Calculated properties

r²SCAN+rVV10 predicts that PdRhSe$_4$ (space group P2/m, no. 10) has an absorptive part of the interband relative permittivity at 3 eV of 14 and an absorptive part of the interband relative permittivity at 5 eV of 4.3. r²SCAN gives Co$_7$Ga (space group Fm$\bar{3}$m, no. 225) an absorptive part of the interband relative permittivity at 0.5 eV of 151, an absorptive part of the interband relative permittivity at 0.75 eV of 81, an absorptive part of the interband relative permittivity at 1 eV of 51, an absorptive part of the interband relative permittivity at 1.25 eV of 32, an absorptive part of the interband relative permittivity at 1.5 eV of 27 and an absorptive part of the interband relative permittivity at 2 eV of 18.